First-principles data

compound	case	theory	remark	result
Si substituting for Sc at the Σ11 (113)[1-10] symmetric tilt grain boundary in L12 Al3Sc	boundary loaded with 0.9 solute atoms per nm²	LAK + Landauer transport	the same calculation in r2SCAN missed its lab check on pure metals' clean boundaries; may not be converged	solute-induced increase in specific grain boundary resistance -0.31 fΩ m²; Sharvin-corrected specific resistance 1.47 fΩ m²; average reflection probability R 45.6 %; G/A (Landauer) 0.3104 ×10¹⁵ S/m²
gas-phase reaction MnCp(CO)2(PEt3) → MnCp(CO)(PEt3) + CO	-	a collision-limit estimate on PBE0-D3(BJ)	not checked against measurements; the functionals disagree widely	upper-bound log10 k(p→∞) at 200 °C, with k in s⁻¹ -1.6; upper-bound log10 k(p→∞) at 300 °C, with k in s⁻¹ 2.1; upper-bound log10 k(p→∞) at 400 °C, with k in s⁻¹ 4.7
amorphous InGaZnO4 generated with a cooling rate of 3 K/ps	O atom (neighbours Ga at 1.78 Å (which has 4 O), Zn at 2.02 Å (4 O), In at 2.18 Å (5 O); 2.22 Å from the defect) at an O vacancy (charge +2; the missing O was bonded to 2 In and 1 Ga; nearest metals In at 2.5 Å, In at 2.6 Å, Ga at 2.6 Å, Ga at 3.2 Å and Zn at 3.2 Å)	DFT (r2SCAN)	not checked against measurements; a learned potential made the glass; without the cell's charged background, about 0.2 eV higher per unit of positive charge; with the core hole its sign may differ	O 1s binding energy shift without final-state effects, relative to the O average in the defect-free film -0.37 eV; defect-induced initial-state shift in the O 1s binding energy of the same atom -0.66 eV
hydroxylated monoclinic ZrO2(-111), with 4.5 bridging OH per nm²	C atom (in C11H24HfN3; bonded to H, 2 C and Hf; one of 5 alike) of reacted HfCp(NMe2)3 (turned into C11H24HfN3 (with H from the slab, on O)), coverage 0.75 per nm²	r2SCAN on r2SCAN+rVV10 geometries	other products may be lower	ground-state q_Bader(C) -0.12 e; Bader atomic charge q(C) in the core-hole final state, hole charge counted -1.28 e; Bader electrons gained by the adsorbate upon core-hole creation (overestimates the charge transfer) 0.11; full span of initial-state C 1s XPS shifts within the set of like atoms (highest − lowest) 0.07 eV
attack of OH⁻ on SiF3-CH2SiH3 (a cluster representing SiC or SiCO) with Si–C cleavage in water	3 additional explicit H₂O, etchant at 1 mol L⁻¹, associative reaction path	r2SCAN-D4/SMD//B3LYP-D4	this method missed its lab check; the change with temperature is unreliable	common logarithm of the transition-state theory (TST) rate per bond per second in 1 molar etchant at 80 °C -5.3
Si(111), with one H on each top Si atom	ordered monolayer of the alkene C14H28 (Si-H* + R-CH=CH2 → Si-CH2CH2R*, R = dodecyl), 5.21 molecules per nm², 2 per cell	optB88-vdW on rev-vdW-DF2 geometries	not checked against measurements	energy change per molecule on reaction of the gas with the uncoated surface (negative if energy is released) -2.11 eV
ferroelectric orthorhombic hafnium dioxide	O-site C (CO), charge +3, spin 1/2, on the O site with 4 Hf at a mean 2.18 Å, about C1 symmetry, nucleus: Hf with 6 O at 2.05 to 2.18 Å and 1 C at 2.35 Å, 2.35 Å from the atom with the most spin	hybrid DFT (HSE06)	the electron may be partly the host's own; the isotropic part lacks core polarization	¹⁷⁷Hf A-tensor eigenvalue of smallest magnitude -0.74 MHz; principal component of A(¹⁷⁷Hf) with the second-largest magnitude 2.32 MHz; ¹⁷⁷Hf principal hyperfine coupling constant (largest in magnitude) 13.6 MHz
SiCl4 adsorbed on the Rh (111) facet	-	optB88-vdW//rev-vdW-DF2	the same calculation in rev-vdW-DF2 missed its lab check on binding energies	harmonic ΔG_ads at 200 °C, 10 Pa 0.51 eV; harmonic ΔG_ads at 300 °C, 10 Pa 0.74 eV; harmonic ΔG_ads at 400 °C, 10 Pa 0.96 eV